With r²SCAN, we obtain for eta-Ti₃N₂ (at 15 gigapascals) a unit-cell parameter a of 2.935 Å, a cell parameter along the c axis of 21.11 Å, a mass density of 5.428 g cm⁻³, an average nearest-neighbor distance of 2.060 Å, a d_min(N–first shell) of 2.053 Å and a longest N–X distance (X = first-shell neighbor) of 2.087 Å.

With HSE, we obtain for Fe1 Ir3 (Fmmm) a density of electronic states g(E) within roughly 0.4 eV on either side of the Fermi level of 0.457 states/eV per atom, a spin polarization P close to the Fermi level of -2.26 % and a largest local spin magnetic moment μ_spin of 3.580 μ_B.